compound	case	method	remark	initial-state O 1s core-level binding energy shift relative to the O average in the defect-free film [eV]	O 1s binding energy shift in the initial-state approximation, relative to the same atom without the defect [eV]
low-density amorphous structure of InGaZnO4 at 5.24 grams per cubic centimetre	O atom (bonded to 1 In and 3 Zn; 3.10 Å from the defect) at interstitial H (charge -1; as H on metal; nearest metals Zn at 1.6 Å, Zn at 1.7 Å, In at 3.3 Å, Zn at 3.4 Å and Zn at 3.4 Å)	r²SCAN	not checked against measurements; a learned potential made the glass; usually not the lowest form at this charge; without the cell's charged background, about 0.2 eV higher per unit of positive charge; with the core hole its sign may differ	0.15	-0.23